DFT results

AlH3I* + TiI3* -> TiHI3* + AlH2I* on γ-TiAl(110) with Al termination was studied in rev-vdW-DF2 (remark: the saddle is only one stage's, and another may be higher; DFT didn't follow the whole path), where its transition-state Al–H bond length for the bond being broken equals 2.70 Å, its d_TS(H-Ti), forming bond equals 2.02 Å, its abs(ν_imag) at the TS, rigid slab equals 242 1/cm, its transition-state net Bader charge of the adsorbate equals -2.79 e and its ZPE correction to E_a,fwd equals -0.07 eV.

the elementary step AlH2(N(CH3)3)* → AlH(N(CH3)3)* + H* over the Al-terminated RuAl(100) slab was studied in rev-vdW-DF2, where its transition-state Al–H bond length for the bond being broken equals 3.62 Å, its abs(ν_imag) at the TS, rigid slab equals 184 1/cm, its transition-state net Bader charge of the adsorbate equals -0.90 e and its ZPE correction to E_a,fwd equals -0.09 eV.

the reaction AlH(N(CH3)2)2* → Al(N(CH3)2)2* + H* on Al/Sc-terminated Al3Sc(111) was studied in rev-vdW-DF2, where its transition-state Al–H bond length for the bond being broken equals 1.99 Å, its abs(ν_imag) at the TS, rigid slab equals 313 1/cm, its transition-state net Bader charge of the adsorbate equals -0.78 e and its ZPE correction to E_a,fwd equals -0.10 eV.

splitting of chemisorbed AlHCl2 into adsorbed AlCl2 and a hydrogen adatom on Al-terminated Al3Ti(110) was studied in rev-vdW-DF2, where its transition-state Al–H bond length for the bond being broken equals 2.85 Å, its abs(ν_imag) at the TS, rigid slab equals 483 1/cm, its transition-state net Bader charge of the adsorbate equals -1.44 e and its ZPE correction to E_a,fwd equals -0.07 eV.

the elementary step AlHF2* → AlF2* + H* at the Al/Co-terminated (110) surface of CoAl was studied in rev-vdW-DF2, where its transition-state Al–H bond length for the bond being broken equals 2.35 Å, its abs(ν_imag) at the TS, rigid slab equals 353 1/cm and its transition-state net Bader charge of the adsorbate equals -0.08 e.

splitting of chemisorbed AlHF2 into adsorbed AlF2 and a hydrogen adatom on Al-terminated Al3Ta(110) was studied in rev-vdW-DF2, where its transition-state Al–H bond length for the bond being broken equals 2.64 Å, its abs(ν_imag) at the TS, rigid slab equals 373 1/cm, its transition-state net Bader charge of the adsorbate equals -1.15 e and its ZPE correction to E_a,fwd equals -0.05 eV.

Within rev-vdW-DF2, the elementary step AlH3Cl* → AlH2Cl* + H* at the Al/Ni-terminated (110) surface of NiAl is found to have a transition-state Al–H bond length for the bond being broken of 2.40 Å, an abs(ν_imag) at the TS, rigid slab of 332 1/cm, a transition-state net Bader charge of the adsorbate of -0.40 e and a ZPE correction to E_a,fwd of -0.05 eV.

the elementary step AlHI2* + * → AlI2* + H* on Cu(111) was studied in rev-vdW-DF2, where its transition-state Al–H bond length for the bond being broken equals 2.12 Å, its abs(ν_imag) at the TS, rigid slab equals 414 1/cm, its transition-state net Bader charge of the adsorbate equals 0.22 e and its ZPE correction to E_a,fwd equals -0.05 eV.